## Li1 O3 Ru1 (R3c)
r2SCAN linear response, Monte Carlo results
Néel temperature from linear-response theory: 407 K